Within DFT-r2SCAN, tetragonal ZnPd2Ti (I4/mmm) (remark: metallic, and in good metals electrons carry most of the heat) is found to have a ratio of bulk modulus to shear modulus of 2.85, a longitudinal sound velocity of 5.23 km/s, a transverse speed of sound of 2.56 km/s, an average acoustic velocity of 2.87 km/s, a θ_D of 350 K and a theoretical minimum κ_L of 0.97 W/mK. Within DFT-r2SCAN, Mg3Pt2Cu (Cmmm) (remark: metallic, and in good metals electrons carry most of the heat) is found to have a ratio of bulk modulus to shear modulus of 3.66, a longitudinal sound velocity of 4.01 km/s, a transverse speed of sound of 1.80 km/s, an average acoustic velocity of 2.02 km/s, a θ_D of 242 K and a theoretical minimum κ_L of 0.68 W/mK. Within DFT-r2SCAN, cubic AlTlCs2F6 (Fm-3m) is found to have a ratio of bulk modulus to shear modulus of 2.47, a longitudinal sound velocity of 3.48 km/s, a transverse speed of sound of 1.78 km/s, an average acoustic velocity of 2.00 km/s, a θ_D of 225 K and a theoretical minimum κ_L of 0.56 W/mK. Within r²SCAN+rVV10, triclinic TiGeSe3 (P-1) is found to have a ratio of bulk modulus to shear modulus of 1.69, a longitudinal sound velocity of 3.54 km/s, a transverse speed of sound of 2.04 km/s, an average acoustic velocity of 2.26 km/s, a θ_D of 237 K and a theoretical minimum κ_L of 0.52 W/mK. Within DFT-r2SCAN, tetragonal NiFeCaSi2 (I-4m2) (remark: metallic, and in good metals electrons carry most of the heat) is found to have a ratio of bulk modulus to shear modulus of 1.58, a longitudinal sound velocity of 6.28 km/s, a transverse speed of sound of 3.68 km/s, an average acoustic velocity of 4.08 km/s, a θ_D of 488 K and a theoretical minimum κ_L of 1.2 W/mK. monoclinic BaP3 (C2/m) was studied in r²SCAN+rVV10, where its ratio of bulk modulus to shear modulus equals 1.80, its longitudinal sound velocity equals 4.65 km/s, its transverse speed of sound equals 2.63 km/s, its average acoustic velocity equals 2.92 km/s, its θ_D equals 299 K and its theoretical minimum κ_L equals 0.65 W/mK. Ca5Pd6Sn6 (Im-3m) was studied in DFT-r2SCAN (remark: metallic, and in good metals electrons carry most of the heat), where its ratio of bulk modulus to shear modulus equals 1.95, its longitudinal sound velocity equals 4.15 km/s, its transverse speed of sound equals 2.29 km/s, its average acoustic velocity equals 2.55 km/s, its θ_D equals 268 K and its theoretical minimum κ_L equals 0.60 W/mK. Within DFT-r2SCAN, MnPd3Pt4 (I4/mmm) (remark: metallic, and in good metals electrons carry most of the heat) is found to have a ratio of bulk modulus to shear modulus of 3.00, a longitudinal sound velocity of 4.38 km/s, a transverse speed of sound of 2.10 km/s, an average acoustic velocity of 2.37 km/s, a θ_D of 286 K and a theoretical minimum κ_L of 0.79 W/mK. Within DFT-r2SCAN, tetragonal SnPd8 (I4/mmm) (remark: metallic, and in good metals electrons carry most of the heat) is found to have a ratio of bulk modulus to shear modulus of 4.16, a longitudinal sound velocity of 4.50 km/s, a transverse speed of sound of 1.92 km/s, an average acoustic velocity of 2.17 km/s, a θ_D of 260 K and a theoretical minimum κ_L of 0.75 W/mK. In the lab, MoO3 (Pnma) shows a Debye temperature of 340 K (calorimetric, specific heat). α-molybdenum trioxide was studied in r²SCAN+rVV10, where its ratio of bulk modulus to shear modulus equals 1.24, its longitudinal sound velocity equals 5.11 km/s, its transverse speed of sound equals 3.18 km/s, its average acoustic velocity equals 3.51 km/s, its θ_D equals 452 K and its theoretical minimum κ_L equals 1.2 W/mK. Within DFT-r2SCAN, hexagonal TlCdLa (P63/mmc) (remark: metallic, and in good metals electrons carry most of the heat) is found to have a ratio of bulk modulus to shear modulus of 1.61, a longitudinal sound velocity of 3.31 km/s, a transverse speed of sound of 1.93 km/s, an average acoustic velocity of 2.14 km/s, a θ_D of 209 K and a theoretical minimum κ_L of 0.43 W/mK. monoclinic C14H21NO (P21) was studied in r²SCAN+rVV10, where its ratio of bulk modulus to shear modulus equals 2.24, its longitudinal sound velocity equals 3.87 km/s, its transverse speed of sound equals 2.05 km/s, its average acoustic velocity equals 2.29 km/s, its θ_D equals 344 K and its theoretical minimum κ_L equals 1.1 W/mK.